First-principles data

amorphous InGaZnO4 (cooled at 3 K/ps), O atom (bonded to 1 In, 1 Ga and 2 Zn; 3.81 Å from the defect) at interstitial H (charge -1; as H on metal; nearest metals Zn at 1.8 Å, In at 2.0 Å, In at 2.4 Å, Ga at 2.7 Å and Ga at 2.7 Å) | LAK on r²SCAN geometries (remark: such values missed their lab check; a learned potential made the glass; usually not the lowest form at this charge) | ¹⁷O QCC (C_Q) -2.73 MHz
GaN (P63mc), wurtzite structure, under a constant hydrostatic pressure of 4 GPa, in shear on (0001) along [1-100], other stresses relaxed, stress and strain counted from the hydrostatic state | r²SCAN | shear-induced dilatation at 21% shear strain -1.1 % | shear-induced dilatation at 24.5% shear strain -1.6 % | shear-induced dilatation at 28% shear strain -2.1 % | shear-induced dilatation at 31.5% shear strain -2.7 % | shear-induced dilatation at 33% shear strain -3.0 % | shear-induced dilatation at 35% shear strain -3.3 %